Computed values

Ca3YZr2N6(010) surface (C2/m), d_slab = 15.1 Å | PBEsol | surface energy per unit area: 2.01 J/m^2
SrAl4O7 (strontium dialuminate) (C2/c) | MACE-MPA-0 (machine-learned potential) | enthalpy of formation: -3.22 eV atom⁻¹
Nb6RuIn (Pm-3), neutral Nb-on-Ru antisite, 32-atom cell, from the pure elements | r²SCAN | formation enthalpy: 0.81 eV
Zr4GeC2As(11-20) surface (P-6m2), d_slab = 5.0 Å | PBEsol | theoretical band gap E_g: 0.00 eV
Nb3WSi2C6 (P3m1) | r²SCAN+SOC | density of states N(E) averaged over approximately E_F ± 0.4 eV: 0.402 states/eV per atom
CoNi2(001) surface (I41/amd), d_slab = 5.2 Å | r²SCAN | surface energy per unit area: 2.53 J/m^2
U2Co2In (P4/mbm), Zr dopant on a U site, 1 out of 12 | HSE06 | density of states N(E) averaged over approximately E_F ± 0.4 eV: 0.744 states/eV per atom
Ag3Te (P63/mmc), (0001) surface, 9.5 Å film | r²SCAN+SOC | work function: 4.23 eV
SrHfO3 (strontium hafnium oxide) (Pnma), Bi dopant on a Hf site, 1 out of 8 | TM (remark: doubtful: it includes the strain energy of another functional's geometry) | energy of substitution: 8.54 eV
K2AgAuS2 (C2/m) | r²SCAN+D4 | cell volume per atom: 26.2 Å³/atom
Sr3P2 (tristrontium diphosphide) (P-3m1), (10-10) slab, d_slab = 8.8 Å | HSE06 | conduction band minimum below the vacuum level: 3.35 eV
CaLa4Se5 (I4/m), Cl dopant on a Se site (next to 1 Ca and 5 La), 1 out of 15 | r²SCAN+D3(BJ) | density of states N(E) averaged over approximately E_F ± 0.4 eV: 0.523 states/eV per atom
InGeTe2 (R-3m), (11-20) surface, 4.3 Å film | PBEsol | density of states N(E) averaged over approximately E_F ± 0.2 eV: 0.315 states/eV per atom
CsK2PdF5 (P4/mbm) | HSE06 | lattice parameter a: 7.425 Å | c-axis lattice parameter: 6.294 Å
TiWCo3Pt3 (P-4m2) | MACE-MPA-0 (machine-learned potential) | cell volume per atom: 13.9 Å³/atom
ordered GaP0.75Sb0.25(010) surface (Cm), d_slab = 4.0 Å | SevenNet-l3i5 (machine-learned potential) | surface energy per unit area: 0.47 J/m^2
Ba4SbSe2Br (I4/mmm), neutral interstitial Sb, pure-element reservoirs, 32-atom supercell | PET-OMat-S+D3(BJ) (machine-learned potential) | formation enthalpy: 2.39 eV
VIr8Ni2 (C2/m) | PBEsol | density of states N(E) averaged over approximately E_F ± 0.4 eV: 0.985 states/eV per atom | modulus of rigidity (Hill average): 185.2 GPa | Young's modulus (Voigt–Reuss–Hill average): 470.4 GPa | Poisson's ratio (Voigt–Reuss–Hill average): 0.270 | polycrystalline longitudinal elastic wave velocity v_l: 5.514 km/s | S-wave velocity of the polycrystalline material: 3.096 km/s
SrMg6La5 (Immm) | r²SCAN | enthalpy of formation: -0.10 eV atom⁻¹
Hf4S5Te3 (Pm), neutral Hf vacancy (site 4 of 4), 24-atom cell | TM | theoretical energy gap between occupied and unoccupied states: 0.188 eV
ordered Zr0.2Ti0.8Fe(110) surface (P4/mmm), d_slab = 8.4 Å | PBEsol | density of states N(E) averaged over approximately E_F ± 0.2 eV: 1.019 states/eV per atom
In2SnO5 (Cmcm), Ge dopant on an In site, 1 out of 8 | LDA (remark: doubtful: it includes the strain energy of another functional's geometry) | energy of substitution: 0.75 eV
LiSr2RuO6 (Fm-3m), neutral Ru-on-Li antisite, 40-atom cell | r²SCAN | mean radial shift ⟨Δr⟩ of the defect's first neighbours (negative if inward): -0.067 Å | largest host-atom relaxation distance: 0.102 Å
Mg6Sn5Bi(001) surface (Immm), d_slab = 14.5 Å | r²SCAN (remark: doubtful: the cells may differ in a second way, such as a distortion that only some of them made, so their differences needn't come from the stated change) | surface energy per unit area: 0.50 J/m^2
LaNi2GeN (C2/c), neutral N monovacancy, 30 atoms/cell | r²SCAN+rVV10 | density of states N(E) averaged over approximately E_F ± 0.4 eV: 0.577 states/eV per atom
MoVS3Se (P1), Nb substituting for Mo (next to 4 S and 2 Se), 1 in 4 | SevenNet-l3i5 (machine-learned potential) (remark: doubtful: it includes the strain energy of another functional's geometry) | energy of substitution: -0.29 eV
VPt3Se5Te3 (P3m1), Bi dopant on a Pt site (site 3 of 3), 1 out of 9 | HSE06+D3(BJ) | net spin magnetisation per cell: 6.023 μB | maximum site-projected spin moment: 1.950 μB
Al5AsSb4 (Imm2), neutral Sb vacancy (site 1 of 2), 50-atom cell, from the pure elements | r²SCAN+D3(BJ)-ATM (remark: doubtful: it includes the strain energy of another functional's geometry) | formation enthalpy: 4.00 eV
Heusler HfPd2Sn(110) surface (Fm-3m), d_slab = 9.2 Å | PBEsol | density of states N(E) averaged over approximately E_F ± 0.2 eV: 0.601 states/eV per atom
TiV5Mn4(101) surface (P4/mmm), d_slab = 11.2 Å | PBEsol | density of states N(E) averaged over approximately E_F ± 0.2 eV: 0.835 states/eV per atom
Sc2CF2 MXene | r²SCAN | C44: 57.00 GPa | Poisson's ratio (Voigt–Reuss–Hill average): 0.184 | polycrystalline longitudinal elastic wave velocity v_l: 6.246 km/s | S-wave velocity of the polycrystalline material: 3.887 km/s | Debye temperature derived from elastic moduli: 548.7 K
Mg2Zn4S5N (Pc), far configuration | r²SCAN | minimum distance between the two nitrogen atoms: 6.357 Å